Calculated properties

r²SCAN+rVV10 gives tetragonal (P42/nmc) HfO2 with Be on 3.12% of the cation sites and compensating vacancies on 1.56% of the O sites (clamped to the polar phase's (111) plane at +2% biaxial strain, in its own lowest orientation, one quasi-random Hf31BeO63 cell) (remark: not checked against measurements; the tetragonal cell is distorted, and is tetragonal only on average) a mean optical permittivity of 4.64.
r²SCAN-D4//ωB97X-D3(BJ) (ωB97X-V for some structures) predicts that the complex of MoOClF₃ with Al(CH₃)₂F formed when MoOF₄ and Al(CH₃)₂Cl exchange ligands in the gas phase (in the singlet electronic state) (remark: not checked against measurements) has an enthalpy at 298 K relative to the separated reactants of -115.3 kJ/mol.
harmonic transition-state theory on r²SCAN+rVV10//rev-vdW-DF2 predicts that the reaction Co(cyclo[C(CHCH3)CHCHCHCH])* → Co* + cyclo[C(CHCH3)CHCHCHCH]* on Co(0001) (remark: the same calculation in rev-vdW-DF2 missed its lab check on barriers; its magnetic state may differ from rev-vdW-DF2's) has a log10 of the forward rate constant in s⁻¹ (200 °C) of 9.9, a log10 of the forward rate constant in s⁻¹ (300 °C) of 10.3, a log10 of the forward rate constant in s⁻¹ (400 °C) of 10.6 and a log10 of the backward rate constant in s⁻¹ (300 °C, per site at unit coverages) of 10.7.
r²SCAN molecular dynamics gives the recoil ejection of N from the surface of bare TiN(100) (kick along the outward normal to the N atom, which has 5 N-Ti bonds to the surface and is outermost, 0.71 nm² cell at 0 K, one trajectory after a recoil of 9.635 eV) a kinetic energy of the N along the normal (at 4.76 fs) of 8.65 eV, a kinetic energy of the N along the normal (at 9.96 fs) of 6.63 eV, a kinetic energy of the N along the normal (at 14.99 fs) of 4.63 eV, a kinetic energy of the N along the normal (at 22.7 fs) of 2.44 eV, a kinetic energy of the N along the normal (at 33.5 fs) of 1.22 eV and a kinetic energy of the N along the normal (at 45.77 fs) of 0.75 eV.
HISS gives a substitutional Ni dopant in cubic diamond (carbon) (N↑ − N↓ equivalent to 1 μB at q = +1 and 2 μB at q = 0) (remark: the spin is unsure; from an extrapolated curve; such barriers missed their lab check, and real ones can be far lower) a classical capture barrier from the configuration-coordinate curves (hole capture at charge 0) of 2.24 eV.
r²SCAN+rVV10//rev-vdW-DF2 predicts that an adlayer of C6H6 on Ru(0001) (1.02 nm² cell) (remark: not checked against measurements) has a mean adsorption energy per adsorbate (negative if bound) (1.0 per nm²) of -2.83 eV, a mean adsorption energy per adsorbate (negative if bound) (2.0 per nm²) of -2.54 eV and a mean adsorption energy per adsorbate (negative if bound) (2.9 per nm²) of -2.17 eV.
LAK on r²SCAN geometries gives InGaZnO₄ (space group R3m) with 6.25% Ti substitution on the Ga sublattice (7.7×10²⁰ cm⁻³) (Ga and Zn ordered into separate layers, periodic impurities in the neutral charge state, lattice vectors from r2SCAN before doping, SOC off) (remark: not checked against measurements) a Fermi level above the conduction band edge (undoped host with as many electrons in jellium) of 0.973 eV.
DFT-PBEsol predicts that the band of the antisymmetric Ge-H stretch of GeH3 bonded to Si (2 modes per cell) at the reacting site after the step GeH4(g) → GeH3* + H* (at an adatom and the nearest rest atom (bare Si and bare Si)) on clean Si(111)-2×2 with adatoms (simulation cell of 1.5 nm²) (remark: the product may have lower forms) has a mean length of the stretching bonds of 1.537 Å.